First-principles data

r2SCAN gives Sc2Pt9Ag (#123) an interband ε2 (3 eV) of 14 and an interband ε2 (5 eV) of 8.3.